Computed values

We ran ωB97M-V//ωB97X-D3(BJ) on the reaction HfF3(NH3)(g) + e⁻ → HfF3(g) + NH3⁺(g) + 2e⁻ (remark: not checked against measurements) and found that its thermochemical onset at 0 K is 11.02 eV.

We ran PBE0-D3(BJ)//ωB97X-D3(BJ) on the gas-phase dissociative electron attachment e⁻ + PH2F → PHF⁻ + H (remark: not checked against measurements) and found that its thermochemical onset at 0 K is 2.24 eV.

When the gas-phase ion-pair formation e⁻ + Me2C=CH2 → CH3C(CH)CH3⁺ (rearranged) + H⁻ + e⁻ (parent molecule: isobutene) is calculated with B2GP-PLYP-D3(BJ)//ωB97X-D3(BJ) (remark: not checked against measurements), the thermochemical onset at 0 K is 11.25 eV.

We ran B2GP-PLYP-D3(BJ)//ωB97X-D3(BJ) on the TaCl + O⁺ + 2e⁻ channel in the electron ionization of gas-phase TaOCl (remark: not checked against measurements; a ground state's spin is unsure; lacks the spin-orbit correction; spin-contaminated) and found that its thermochemical onset at 0 K is 22.06 eV.

When the gas-phase dissociative electron attachment e⁻ + SiH3(NC4H8) → SiH2(NC4H8)⁻ + H (ligand: pyrrolidino) is calculated with r2SCAN-D4//ωB97X-D3(BJ) (remark: not checked against measurements), the thermochemical onset at 0 K is 2.57 eV.

We ran PBE0-D3(BJ)//ωB97X-D3(BJ) on the gas-phase dissociative electron attachment e⁻ + TeH(SMe) → Te(SMe) + H⁻ (remark: not checked against measurements) and found that its thermochemical onset at 0 K is 1.86 eV.

When the gas-phase dissociative ionization e⁻ + Ge(OMe)2 → Ge(OMe) + OCH3⁺ (rearranged) + 2 e⁻ is calculated with PBE0-D3(BJ)//ωB97X-D3(BJ) (remark: not checked against measurements), the thermochemical onset at 0 K is 11.13 eV.

We ran PBE0-D3(BJ)//ωB97X-D3(BJ) on the gas-phase ion-pair formation e⁻ + Ta(NtBu)(NEtMe)3 → Ta(NtBu)(NEtMe)2⁻ + NEtMe⁺ (rearranged) + e⁻ (remark: not checked against measurements) and found that its thermochemical onset at 0 K is 8.72 eV.

We ran B2GP-PLYP-D3(BJ)//ωB97X-D3(BJ) on the SnH2(OH)⁺ + OH⁻ channel in the electron-impact ion-pair dissociation of gas-phase SnH2(OH)2 (remark: not checked against measurements) and found that its thermochemical onset at 0 K is 9.64 eV.

When the gas-phase ion-pair formation e⁻ + GeF4(py) → GeF4⁻ + pyridine⁺ + e⁻ (py: pyridine) is calculated with ωB97M-V//ωB97X-D3(BJ) (remark: not checked against measurements), the thermochemical onset at 0 K is 8.43 eV.

When the gas-phase dissociative ionization e⁻ + WCl4Br → WCl3Br + Cl⁺ + 2 e⁻ is calculated with PBE0-D3(BJ)//ωB97X-D3(BJ) (remark: not checked against measurements), the thermochemical onset at 0 K is 15.74 eV.

When the gas-phase dissociative electron attachment e⁻ + Co(CO)(NO)(CNMe) → Co(CO)(CNMe) + NO⁻ (CNMe: methyl isocyanide) is calculated with B2GP-PLYP-D3(BJ)//ωB97X-D3(BJ) (remark: not checked against measurements; the double hybrid and the other functionals disagree; spin-contaminated), the thermochemical onset at 0 K is 0.55 eV.